DFT results

As measured, PuI3 (Cmcm) has a formation enthalpy of -133 kcal/mol (298 K). Within optPBE-vdW, PuI3 [Cmcm] (remark: doubtful: it includes the strain energy of another functional's geometry) is found to have a formation energy from the elements of -1.54 eV per atom.
triclinic Ag₄Zn₄AlGa₃Te₁₂ [P1, no. 1] was studied in r2SCAN meta-GGA, where its formation energy from the elements equals -0.41 eV per atom.
Within MACE-MPA-0+D3(BJ) (machine-learned potential), tetragonal RbKZrCl₆ [I-4, no. 82] is found to have a formation energy from the elements of -2.18 eV per atom.
orthorhombic GaAl₇As₈ [Pmm2, no. 25] was studied in HSE06 hybrid DFT, where its formation energy from the elements equals -0.62 eV per atom.
RuNi3Cu2 [P3m1] was studied in HSE06 hybrid DFT (remark: doubtful: it includes the strain energy of another functional's geometry), where its formation energy from the elements equals 0.09 eV per atom.
Within r2SCAN meta-GGA, monoclinic Bi₄S₅Se [C2/m, no. 12] is found to have a formation energy from the elements of -0.34 eV per atom.
Within DFT (PBEsol), orthorhombic MgHgS₂ [Pmc2₁, no. 26] is found to have a formation energy from the elements of -0.79 eV per atom.
tetragonal Cs₄BaSrCd₂As₄ [I-42m, no. 121] was studied in DFT (PBEsol), where its formation energy from the elements equals -0.61 eV per atom.
orthorhombic ZrPtSi [Pnma, no. 62] was studied in rSCAN (remark: doubtful: it includes the strain energy of another functional's geometry), where its formation energy from the elements equals -1.22 eV per atom.
Within SevenNet-0 (machine-learned potential), tetragonal YNbAsO [P4/nmm, no. 129] is found to have a formation energy from the elements of -1.74 eV per atom.
rhombohedral In₂CrAlO₆ [R3, no. 146] was studied in DFT (PBEsol), where its formation energy from the elements equals -2.07 eV per atom.
Within r2SCAN+D3(BJ), a nanosheet of monoclinic HfSnPtSe₆ [Cm, no. 8] (1L) is found to have a formation energy from the elements of -0.70 eV per atom.
tetragonal Cs₂ZnCl₅ [P4/mmm, no. 123] was studied in DFT-LDA, where its formation energy from the elements equals -1.74 eV per atom.
tetragonal ZrAgAl [I4mm, no. 107] was studied in optPBE-vdW (remark: doubtful: it includes the strain energy of another functional's geometry), where its formation energy from the elements equals -0.27 eV per atom.
Within r2SCAN meta-GGA, orthorhombic Cr₃Au₅ [Cmmm, no. 65] (remark: not the ground state) is found to have a formation energy from the elements of 0.00 eV per atom.
Within r2SCAN meta-GGA, orthorhombic YZn₄Ga₂ [Cmmm, no. 65] is found to have a formation energy from the elements of -0.34 eV per atom.